- a bilayer of GaSe-type GaInSe2 (Se-Ga-In-Se from the bottom) on SnSe2 midway between AbC AbbA and AbC BccB stacking, sites lettered from the bottom, anions in capitals, strained to a common lattice: rev-vdW-DF2 (remark: not checked against measurements) electrostatic potential difference (vacuum above minus vacuum below) -106.2 mV
- HZO (Pc, monoclinic), carbon substitutional on oxygen next to a tantalum substitutional on hafnium (CO–TaHf), ferroelectric orthorhombic phase with alternating (001) planes of Hf and Zr, q = -1, at the O site neighboring 2 Hf at 2.12–2.24 Å and 2 Zr at 2.15–2.26 Å: r2SCAN (remark: such values missed their lab check, which had only other elements; the frozen core may make Hf's shifts 10 to 20% too large) initial-state ΔBE(Hf 4f) vs. defect-free crystal (single atom at r = 2.7 Å from defect center) -0.46 eV